First-principles data

amorphous multicomponent oxide with In, Ga and Zn cations in a mole ratio of 1:4:1, Zn atom (bonded to 4 O; 3.67 Å from the defect) at an O vacancy holding one H (charge -1; as H on metal; the missing O was bonded to 1 In, 1 Ga and 1 Zn; nearest metals Zn at 2.2 Å, Ga at 2.2 Å, In at 2.5 Å, Ga at 2.8 Å and Zn at 3.1 Å) by r2SCAN meta-GGA (remark: not checked against measurements; a learned potential made the glass; it may ionize in a larger cell; metals trap two of the electrons, and in HSE06 such forms are almost never as stable as charge +1; without the cell's charged background, about 0.2 eV higher per unit of positive charge; with the core hole its sign may differ) => initial-state Zn 1s core-level shift (CLS) from the mean Zn binding energy in the defect-free film -0.04 eV, initial-state ΔBE(Zn 1s) vs. the same atom without the defect 0.03 eV
amorphous multicomponent oxide with In, Ga and Zn cations in a mole ratio of 2:1:3, Zn atom (bonded to 4 O; 3.33 Å from the defect) at interstitial H (charge +1; as a hydroxyl; nearest metals In at 2.6 Å, Ga at 2.6 Å, In at 2.7 Å, In at 3.1 Å and In at 3.2 Å) by r2SCAN meta-GGA (remark: not checked against measurements; a learned potential made the glass; includes a lasting rearrangement of the glass; without the cell's charged background, about 0.2 eV higher per unit of positive charge; with the core hole its sign may differ) => initial-state Zn 1s core-level shift (CLS) from the mean Zn binding energy in the defect-free film 0.38 eV, initial-state ΔBE(Zn 1s) vs. the same atom without the defect 0.23 eV
a-GaZnO (Ga:Zn = 1:5), Zn atom (bonded to 4 O; 2.56 Å from the defect) at an O vacancy (charge 0; the missing O was bonded to 1 Ga and 3 Zn; nearest metals Ga at 1.6 Å, Zn at 1.7 Å, Zn at 2.6 Å, Zn at 2.8 Å and Ga at 3.2 Å) by r2SCAN meta-GGA (remark: not checked against measurements; a learned potential made the glass; with the core hole its sign may differ) => initial-state Zn 1s core-level shift (CLS) from the mean Zn binding energy in the defect-free film 0.64 eV, initial-state ΔBE(Zn 1s) vs. the same atom without the defect 0.28 eV
amorphous Ga-Zn oxide (Ga:Zn = 2:1), Zn atom (bonded to 5 O; to 4 O without the defect; 3.92 Å from the defect) at an O vacancy with one H 2.0 Å away (charge -1; as H on metal; the missing O was bonded to 2 Ga and 2 Zn; the metals nearest to the vacant site are Ga at 1.5 Å, Zn at 1.6 Å, Ga at 2.0 Å, Zn at 2.7 Å and Zn at 2.8 Å) by r2SCAN meta-GGA (remark: not checked against measurements; a learned potential made the glass; metals trap two of the electrons; without the cell's charged background, about 0.2 eV higher per unit of positive charge; with the core hole its sign may differ) => initial-state Zn 1s core-level shift (CLS) from the mean Zn binding energy in the defect-free film -0.02 eV, initial-state ΔBE(Zn 1s) vs. the same atom without the defect -0.27 eV
a-InZnO (In:Zn = 1:5), Zn atom (bonded to 3 O; to 4 O without the defect; 2.32 Å from the defect) at interstitial H (charge -1; as a hydroxyl; nearest metals Zn at 2.2 Å, Zn at 2.3 Å, Zn at 2.4 Å, Zn at 2.4 Å and Zn at 2.5 Å) by r2SCAN meta-GGA (remark: not checked against measurements; a learned potential made the glass; metals trap two of the electrons, and in HSE06 such forms are almost never as stable as charge +1; includes a lasting rearrangement of the glass; without the cell's charged background, about 0.2 eV higher per unit of positive charge; with the core hole its sign may differ) => initial-state Zn 1s core-level shift (CLS) from the mean Zn binding energy in the defect-free film 0.86 eV, initial-state ΔBE(Zn 1s) vs. the same atom without the defect 0.68 eV
amorphous In-Ga-Zn oxide (In:Ga:Zn = 1:3:2), Zn atom (with a share of the trapped electrons; neighbours O at 1.99, 2.00 and 2.11 Å; nearest metal Ga at 2.37 Å; 1.74 Å from the defect) at an O vacancy holding one H (charge -1; as H on metal; the missing O was bonded to 2 Ga and 1 Zn; nearest metals Ga at 1.6 Å, Zn at 1.7 Å, Ga at 1.9 Å, Ga at 2.9 Å and Zn at 3.4 Å) by r2SCAN meta-GGA (remark: not checked against measurements; a learned potential made the glass; it may ionize in a larger cell; metals trap two of the electrons, and in HSE06 such forms are almost never as stable as charge +1; without the cell's charged background, about 0.2 eV higher per unit of positive charge; with the core hole its sign may differ) => initial-state Zn 1s core-level shift (CLS) from the mean Zn binding energy in the defect-free film 0.20 eV, initial-state ΔBE(Zn 1s) vs. the same atom without the defect 0.28 eV
a-InZnO (In:Zn = 2:1), Zn atom (neighbours O at 1.93, 1.99, 1.99 and 2.06 Å; nearest metal Zn at 2.92 Å; 2.44 Å from the defect) at interstitial H (charge +1; as a hydroxyl; nearest metals Zn at 2.4 Å, Zn at 2.6 Å, In at 2.7 Å, In at 2.9 Å and In at 2.9 Å) by r2SCAN meta-GGA (remark: not checked against measurements; a learned potential made the glass; without the cell's charged background, about 0.2 eV higher per unit of positive charge; with the core hole its sign may differ) => initial-state Zn 1s core-level shift (CLS) from the mean Zn binding energy in the defect-free film 0.65 eV, initial-state ΔBE(Zn 1s) vs. the same atom without the defect 0.35 eV
amorphous Ga-Zn oxide (Ga:Zn = 1:2), Zn atom (neighbours O at 1.93, 2.18 and 2.36 Å; H at 1.53 Å; nearest metal Zn at 2.83 Å; 1.53 Å from the defect) at an O vacancy holding two H (charge 0; as two H on metals; the missing O was bonded to 1 Ga and 3 Zn; nearest metals Ga at 1.8 Å, Zn at 2.1 Å, Zn at 2.2 Å, Zn at 3.1 Å and Zn at 3.2 Å) by r2SCAN meta-GGA (remark: not checked against measurements; a learned potential made the glass; includes a lasting rearrangement of the glass; with the core hole its sign may differ) => initial-state Zn 1s core-level shift (CLS) from the mean Zn binding energy in the defect-free film 1.10 eV, initial-state ΔBE(Zn 1s) vs. the same atom without the defect 0.82 eV
amorphous multicomponent oxide with In, Ga and Zn cations in a mole ratio of 1:1:4, Zn atom (bonded to 4 O; 3.64 Å from the defect) at an O vacancy with one H 3.0 Å away (charge -1; as H on metal; the missing O was bonded to 1 In and 2 Zn; the metals nearest to the vacant site are In at 1.5 Å, Zn at 1.7 Å, Zn at 2.6 Å, Ga at 3.1 Å and Zn at 3.1 Å) by r2SCAN meta-GGA (remark: not checked against measurements; a learned potential made the glass; metals trap two of the electrons, and in HSE06 such forms are almost never as stable as charge +1; without the cell's charged background, about 0.2 eV higher per unit of positive charge; with the core hole its sign may differ) => initial-state Zn 1s core-level shift (CLS) from the mean Zn binding energy in the defect-free film 0.14 eV, initial-state ΔBE(Zn 1s) vs. the same atom without the defect -0.05 eV
a-GaZnO (Ga:Zn = 1:1), Zn atom (bonded to 4 O; 3.96 Å from the defect) (the lower in shift of 2 such) at an O vacancy holding one H (charge +1; as H on metal; the missing O was bonded to 3 Ga; nearest metals Ga at 1.9 Å, Ga at 2.4 Å, Ga at 2.8 Å, Zn at 2.9 Å and Zn at 3.4 Å) by r2SCAN meta-GGA (remark: not checked against measurements; a learned potential made the glass; without the cell's charged background, about 0.2 eV higher per unit of positive charge; with the core hole its sign may differ) => initial-state Zn 1s core-level shift (CLS) from the mean Zn binding energy in the defect-free film -0.08 eV, initial-state ΔBE(Zn 1s) vs. the same atom without the defect 0.02 eV
a-InZnO (In:Zn = 1:2), Zn atom (bonded to 5 O; 3.56 Å from the defect) at interstitial H (charge -1; as a hydroxyl; nearest metals In at 2.5 Å, In at 2.6 Å, In at 2.8 Å, In at 2.9 Å and In at 3.3 Å) by r2SCAN meta-GGA (remark: not checked against measurements; a learned potential made the glass; metals trap two of the electrons, and in HSE06 such forms are almost never as stable as charge +1; includes a lasting rearrangement of the glass; without the cell's charged background, about 0.2 eV higher per unit of positive charge; with the core hole its sign may differ) => initial-state Zn 1s core-level shift (CLS) from the mean Zn binding energy in the defect-free film -0.15 eV, initial-state ΔBE(Zn 1s) vs. the same atom without the defect 0.10 eV
a-InZnO (In:Zn = 1:1), Zn atom (bonded to 4 O; 3.39 Å from the defect) at an O vacancy (charge +2; the missing O was bonded to 2 In and 2 Zn; nearest metals Zn at 2.1 Å, Zn at 2.2 Å, In at 2.3 Å, In at 2.8 Å and In at 3.3 Å) by r2SCAN meta-GGA (remark: not checked against measurements; a learned potential made the glass; without the cell's charged background, about 0.2 eV higher per unit of positive charge; with the core hole its sign may differ) => initial-state Zn 1s core-level shift (CLS) from the mean Zn binding energy in the defect-free film -0.10 eV, initial-state ΔBE(Zn 1s) vs. the same atom without the defect 0.02 eV
amorphous multicomponent oxide with In, Ga and Zn cations in a mole ratio of 1:3:6, Zn atom (bonded to 4 O; 2.77 Å from the defect) at an O vacancy holding two H (charge 0; as two H on metals; the missing O was bonded to 4 Zn; nearest metals Zn at 1.8 Å, Zn at 2.1 Å, Zn at 2.4 Å, Zn at 2.8 Å and Ga at 3.4 Å) by r2SCAN meta-GGA (remark: not checked against measurements; a learned potential made the glass; with the core hole its sign may differ) => initial-state Zn 1s core-level shift (CLS) from the mean Zn binding energy in the defect-free film 0.41 eV, initial-state ΔBE(Zn 1s) vs. the same atom without the defect 0.62 eV
amorphous multicomponent oxide with In, Ga and Zn cations in a mole ratio of 5:1:6, Zn atom (bonded to 4 O; 3.41 Å from the defect) at an O vacancy (charge +2; the missing O was bonded to 3 In and 1 Ga; nearest metals In at 2.4 Å, In at 2.5 Å, Ga at 2.6 Å, In at 2.8 Å and Zn at 3.4 Å) by r2SCAN meta-GGA (remark: not checked against measurements; a learned potential made the glass; without the cell's charged background, about 0.2 eV higher per unit of positive charge; with the core hole its sign may differ) => initial-state Zn 1s core-level shift (CLS) from the mean Zn binding energy in the defect-free film -0.36 eV, initial-state ΔBE(Zn 1s) vs. the same atom without the defect 0.01 eV
a-InZnO (In:Zn = 1:3), Zn atom (bonded to 4 O; 3.19 Å from the defect) at interstitial H (charge -1; as H on metal; nearest metals Zn at 1.6 Å, Zn at 1.7 Å, Zn at 2.8 Å, Zn at 3.1 Å and Zn at 3.2 Å) by r2SCAN meta-GGA (remark: not checked against measurements; a learned potential made the glass; usually not the lowest form at this charge; includes a lasting rearrangement of the glass; without the cell's charged background, about 0.2 eV higher per unit of positive charge; with the core hole its sign may differ) => initial-state Zn 1s core-level shift (CLS) from the mean Zn binding energy in the defect-free film 0.16 eV, initial-state ΔBE(Zn 1s) vs. the same atom without the defect 0.33 eV
amorphous multicomponent oxide with In, Ga and Zn cations in a mole ratio of 1:1:2, Zn atom (bonded to 4 O; 3.78 Å from the defect) at an O vacancy with one H 3.1 Å away (charge -1; as H on metal; the missing O was bonded to 1 In, 1 Ga and 2 Zn; the metals nearest to the vacant site are In at 1.7 Å, In at 2.1 Å, Zn at 2.2 Å, Ga at 2.7 Å and Zn at 3.2 Å) by r2SCAN meta-GGA (remark: not checked against measurements; a learned potential made the glass; metals trap two of the electrons, and in HSE06 such forms are almost never as stable as charge +1; includes a lasting rearrangement of the glass; without the cell's charged background, about 0.2 eV higher per unit of positive charge; with the core hole its sign may differ) => initial-state Zn 1s core-level shift (CLS) from the mean Zn binding energy in the defect-free film 0.34 eV, initial-state ΔBE(Zn 1s) vs. the same atom without the defect -0.23 eV
amorphous multicomponent oxide with In, Ga and Zn cations in a mole ratio of 2:3:1, Zn atom (bonded to 4 O; 3.38 Å from the defect) at an O vacancy holding one H (charge -1; as H on metal; the missing O was bonded to 2 In and 2 Ga; nearest metals In at 1.6 Å, In at 2.1 Å, Ga at 2.2 Å, Ga at 2.3 Å and Zn at 3.4 Å) by r2SCAN meta-GGA (remark: not checked against measurements; a learned potential made the glass; metals trap two of the electrons, and in HSE06 such forms are almost never as stable as charge +1; without the cell's charged background, about 0.2 eV higher per unit of positive charge; with the core hole its sign may differ) => initial-state Zn 1s core-level shift (CLS) from the mean Zn binding energy in the defect-free film 0.03 eV, initial-state ΔBE(Zn 1s) vs. the same atom without the defect 0.16 eV
amorphous multicomponent oxide with In, Ga and Zn cations in a mole ratio of 5:1:3, Zn atom (bonded to 4 O; 2.80 Å from the defect) at an O vacancy holding one H (charge +1; as H on metal; the missing O was bonded to 2 In and 2 Zn; nearest metals In at 1.9 Å, Zn at 2.0 Å, Zn at 2.4 Å, In at 2.6 Å and Ga at 3.5 Å) by r2SCAN meta-GGA (remark: not checked against measurements; a learned potential made the glass; without the cell's charged background, about 0.2 eV higher per unit of positive charge; with the core hole its sign may differ) => initial-state Zn 1s core-level shift (CLS) from the mean Zn binding energy in the defect-free film 0.25 eV, initial-state ΔBE(Zn 1s) vs. the same atom without the defect 0.06 eV
amorphous multicomponent oxide with In, Ga and Zn cations in a mole ratio of 10:1:1, Zn atom (neighbours O at 1.93, 1.93, 1.96 and 2.08 Å; nearest metal In at 2.95 Å; 2.21 Å from the defect) at an O vacancy (charge +2; the missing O was bonded to 3 In and 1 Zn; nearest metals In at 2.0 Å, Zn at 2.2 Å, In at 2.2 Å, In at 2.9 Å and Zn at 3.1 Å) by r2SCAN meta-GGA (remark: not checked against measurements; a learned potential made the glass; includes a lasting rearrangement of the glass; without the cell's charged background, about 0.2 eV higher per unit of positive charge; with the core hole its sign may differ) => initial-state Zn 1s core-level shift (CLS) from the mean Zn binding energy in the defect-free film 0.35 eV, initial-state ΔBE(Zn 1s) vs. the same atom without the defect 0.55 eV
amorphous InGaZnO4, Zn atom (neighbours O at 1.83, 1.86 and 1.97 Å; nearest metal Zn at 2.76 Å; 3.94 Å from the defect) at interstitial H (charge +1; as a hydroxyl; nearest metals Zn at 2.6 Å, In at 2.6 Å, Ga at 2.6 Å, In at 2.7 Å and Zn at 2.8 Å) by r2SCAN meta-GGA (remark: not checked against measurements; a learned potential made the glass; includes a lasting rearrangement of the glass; without the cell's charged background, about 0.2 eV higher per unit of positive charge; with the core hole its sign may differ) => initial-state Zn 1s core-level shift (CLS) from the mean Zn binding energy in the defect-free film 0.78 eV, initial-state ΔBE(Zn 1s) vs. the same atom without the defect 0.82 eV
amorphous In-Ga-Zn oxide (In:Ga:Zn = 2:1:2), Zn atom (neighbours O at 1.92, 1.96, 1.98 and 2.04 Å; nearest metal Ga at 3.25 Å; 3.1 Å from the defect) at interstitial H (charge +1; as a hydroxyl; nearest metals Zn at 2.4 Å, In at 2.7 Å, In at 2.7 Å, In at 2.8 Å and Zn at 2.9 Å) by r2SCAN meta-GGA (remark: not checked against measurements; a learned potential made the glass; without the cell's charged background, about 0.2 eV higher per unit of positive charge; with the core hole its sign may differ) => initial-state Zn 1s core-level shift (CLS) from the mean Zn binding energy in the defect-free film -0.72 eV, initial-state ΔBE(Zn 1s) vs. the same atom without the defect -0.32 eV
amorphous In-Ga-Zn oxide (In:Ga:Zn = 1:2:1), Zn atom (bonded to 3 O and 1 H; to 4 O without the defect; 1.78 Å from the defect) at an O vacancy holding one H (charge +1; as H on metal; the missing O was bonded to 1 In, 1 Ga and 1 Zn; nearest metals Zn at 2.0 Å, Ga at 2.0 Å, In at 2.9 Å, Ga at 3.1 Å and Ga at 3.2 Å) by r2SCAN meta-GGA (remark: not checked against measurements; a learned potential made the glass; without the cell's charged background, about 0.2 eV higher per unit of positive charge; with the core hole its sign may differ) => initial-state Zn 1s core-level shift (CLS) from the mean Zn binding energy in the defect-free film 0.58 eV, initial-state ΔBE(Zn 1s) vs. the same atom without the defect 1.03 eV
amorphous In-Ga-Zn oxide (In:Ga:Zn = 4:1:1), Zn atom (neighbours O at 1.94, 1.94, 2.00 and 2.11 Å; nearest metal In at 2.97 Å), defect-free, quenched sample 6 by r2SCAN meta-GGA (remark: not checked against measurements; a learned potential made the glass) => initial-state Zn 1s core-level shift (CLS) from the mean Zn binding energy in the defect-free film 0.22 eV